Computed values

Q: What does LDA give for HgSSeZn in No. 160 (remark: without LO-TO splitting)?
A: The highest phonon wavenumber at q = 0 (without LO–TO splitting) is 280 cm^-1.

Task: estimate the MACE-MPA-0 (machine-learned potential) result for HfO6RuSr2 in No. 123 (remark: not the ground state; without LO-TO splitting).
Answer: highest phonon wavenumber at q = 0 (without LO–TO splitting) 710 cm^-1

Task: estimate the PBEsol result for B2 CoAl in Pm-3m (remark: without LO-TO splitting).
Answer: highest phonon wavenumber at q = 0 (without LO–TO splitting) 340 cm^-1

Q: What does PET-MAD-S 1.6 (machine-learned potential) give for Al5As4P in No. 160 (remark: without LO-TO splitting)?
A: The highest phonon wavenumber at q = 0 (without LO–TO splitting) is 441 cm^-1.